Crystal; Space group; Case; Theory; Electronic density of states near the Fermi level (within about 0.4 eV) [states/eV per atom]
NiRh3Mg4; R-3m; neutral antisite rhodium on the nickel sublattice (Rh_Ni), 32-atom cell; r²SCAN+rVV10; 0.537